CaTiO3 (perovskite, 8 f.u. cell, 4 Nd in place of Ca, 4 Al in place of Ti), one quasi-random cell, stress-free, space group P1, pseudocubic axes a ≤ b ≤ c | PBEsol (remark: not checked against measurements; the perovskite cell's tilts and polarity may come from its cation order) | mean metal–anion–metal bridging angle between octahedra: 158.2 deg | greatest deviation of any interaxial angle from 90°: 0.2 deg
CaTiO3 (perovskite, 8 f.u. cell, 1 La in place of Ca, 1 Sc in place of Ti), one quasi-random cell, stress-free, space group P1, pseudocubic axes a ≤ b ≤ c | LDA (remark: not checked against measurements; the perovskite cell's tilts and polarity may come from its cation order) | mean metal–anion–metal bridging angle between octahedra: 152.8 deg | greatest deviation of any interaxial angle from 90°: 1.2 deg
CaTiO3 perovskite with 2 H_i and 1 V_Ca per 8 f.u., lowest arrangement found, stress-free, space group P1, pseudocubic axes a ≤ b ≤ c | LDA (remark: not checked against measurements; the perovskite cell's tilts and polarity may come from its cation order) | mean metal–anion–metal bridging angle between octahedra: 151.6 deg | greatest deviation of any interaxial angle from 90°: 1.0 deg